When Sc2MnCo5B2 in P4/mbm is calculated with DFT-r2SCAN, the formation energy is -0.41 eV atom⁻¹.
When hcp Ni is calculated with DFT-r2SCAN, the bulk modulus B0 is 215 GPa. Measurements on Ni (fcc, Fm-3m) find a bulk modulus of 177.3 GPa.
We ran DFT-HSE06 on Mo3Au3Se7I7 in #146 and found that its calculated VBM–CBM gap is 2.62 eV.
When ScC2O4Br3 in #12 is calculated with r²SCAN+rVV10, the min ω_opt(Γ) is 35 cm⁻¹ and the highest zone-centre vibrational frequency including the LO shift is 2452 cm⁻¹.
When PbPt4Dy in #216 is calculated with DFT-r2SCAN (remark: 4f moments left out), the magnetization M is 0.00 μB per atom.
We ran DFT-r2SCAN on In5Zr2Mg in #139 and found that its calculated VBM–CBM gap is 0.00 eV.
When LiGaCrVO7 in P1 is calculated with r²SCAN+U, the average volume per atom is 11.5 Å^3/atom.
When NbLuPb2O6 in #146 is calculated with DFT-HSE06, the magnetization M is 0.00 μB per atom.